Computed values

Task: estimate the revPBE result for the (001) surface plane of rocksalt yttrium bismuthide [#225] (9.5 Å thick layer).
Answer: electronic density of states near the Fermi level (within about 0.2 eV) 0.141 states/eV per atom

Task: estimate the GGA-PBE result for the (010) surface plane of tungsten diphosphide [#36] (16.7 Å thick layer).
Answer: electronic density of states near the Fermi level (within about 0.2 eV) 0.321 states/eV per atom

Q: What does PBE+rVV10L give for the (100) surface plane of ordered W$_{0.5}$Mo$_{0.5}$N [#58] (9.8 Å thick layer)?
A: The electronic density of states near the Fermi level (within about 0.2 eV) is 0.466 states/eV per atom.

Task: estimate the r2SCAN+rVV10 result for the (010) surface of Sn2GeSi [Cm] (11.0 Å film) (remark: doubtful).
Answer: electronic density of states near the Fermi level (within about 0.2 eV) 0.314 states/eV per atom